Calculated properties

formula & symmetry & case & method & remark & result \\
\hline
CaMnRuGe2 & I-4m2 & - & GGA-PBEsol & - & lowest q = 0 optical phonon frequency ν$_{opt}$ (minus sign if imaginary) 114.4 cm^-1 \\
CaTi2WO8 & C2/m & (010) surface, 9.6 Å film & LDA & - & electron affinity χ 5.53 eV \\
BeS$_3$SeZn$_3$ & R3m & - & GLLB-SC & - & effective mass of electrons 0.24 m_0 \\
BaCu$_2$P$_2$ & P4/nmm & neutral $\mathrm{H_{i}}$, 30-atom cell, chemical potentials of the pure elements & r2SCAN+SOC & doubtful: it includes the strain energy of another functional's geometry & formation energy E$_f$ 0.10 eV \\
S$_6$Se$_4$Sn$_4$Zr & P3m1 & $\mathrm{P_{S}}$ (site 4 of 6), 1-in-18 replacement & N12 & - & net spin magnetic moment per cell 1 μ_B; maximum atom-resolved spin moment 0.276 μ_B \\
CaO2 & Pna21 & (100) surface, 3.5 Å film & TM & - & computed band gap 2.99 eV \\
perovskite zinc metagermanate & Pnma & $\mathrm{P_{O}}$ (4-fold site), 1-in-24 replacement & SevenNet-l3i5 (machine-learned potential) & - & ΔE$_{sub}$ 4.61 eV \\
SrLa3Au4 & P4/mmm & neutral La vacancy (site 1 of 3), 32-atom cell & BEEF-vdW & - & density of states within about 0.4 eV of the Fermi energy 0.876 states/eV per atom \\